Compound  Symmetry  System  Functional  Remark  Result
Nb₃N  P-6m2  using the Re₃N cell parameters  WC  -  D(E) averaged from about 0.2 eV below to about 0.2 eV above EF 0.766 states/eV per atom; average vF 3.904 10⁵ m/s
AuIr₂  I4/mmm  -  OFR2  -  D(E) averaged from about 0.2 eV below to about 0.2 eV above EF 1.068 states/eV per atom; average vF 3.766 10⁵ m/s
Nb₂ZrSi₂C₅  R3m  -  r2SCAN meta-GGA  -  D(E) averaged from about 0.2 eV below to about 0.2 eV above EF 0.358 states/eV per atom
La2NiZnC  P4/mmm  -  HISS  doubtful: a missing or small moment may come from starting with too little spin, or none  D(E) averaged from about 0.2 eV below to about 0.2 eV above EF 0.606 states/eV per atom
GaAgZr₂  P4/mmm  -  HSE06 hybrid DFT  -  D(E) averaged from about 0.2 eV below to about 0.2 eV above EF 0.736 states/eV per atom; average vF 4.194 10⁵ m/s
AlW₂Si₃  P4mm  -  DFT (PBEsol)  -  D(E) averaged from about 0.2 eV below to about 0.2 eV above EF 0.344 states/eV per atom; direction-averaged Drude plasma frequency 3.454 eV; ħω_p,ab 3.971 eV; Drude plasma frequency for light polarized along c 2.062 eV; ⟨ρλ⟩ (orientational average) 18.71 10⁻¹⁶ Ω m²; in-plane ρλ product 14.33 10⁻¹⁶ Ω m²
InZn₂Hf₃  P4/mmm  uniaxial strain ε = -0.5% along [001]  r2SCAN meta-GGA  -  D(E) averaged from about 0.2 eV below to about 0.2 eV above EF 0.741 states/eV per atom; elastic strain energy 0.178 meV/atom; uniaxial stress (tension positive) -0.322 GPa
SnVS₂Se₂  P-3m1  using the NbSnS₂Se₂ cell parameters  rVV10  -  D(E) averaged from about 0.2 eV below to about 0.2 eV above EF 0.340 states/eV per atom; spin polarisation near the Fermi level 83.16 %; maximum atom-resolved spin moment 1.229 Bohr magnetons
HfSn₂Te₆  C2/m  using the Sn₂TiTe₆ cell parameters  rev-vdW-DF2  -  D(E) averaged from about 0.2 eV below to about 0.2 eV above EF 0.665 states/eV per atom
ZnAuPdSc  F-43m  -  HSE06 hybrid DFT  -  D(E) averaged from about 0.2 eV below to about 0.2 eV above EF 0.381 states/eV per atom; average vF 8.719 10⁵ m/s; Voigt–Reuss–Hill shear modulus 29.42 GPa; Young's modulus (Voigt–Reuss–Hill average) 81.61 GPa; elastic modulus C11 139.3 GPa; elastic modulus C12 111.2 GPa
ZnAg₂  I4/mmm  (100) biaxial strain, ε = +1.2%  HSE12s  -  D(E) averaged from about 0.2 eV below to about 0.2 eV above EF 0.244 states/eV per atom; average vF 13.44 10⁵ m/s; elastic strain energy 1.073 meV/atom; mean in-plane stress σ∥ (positive = tensile) 0.725 GPa
Sn₂Ge₃  Imma  -  r2SCAN meta-GGA  -  D(E) averaged from about 0.2 eV below to about 0.2 eV above EF 0.056 states/eV per atom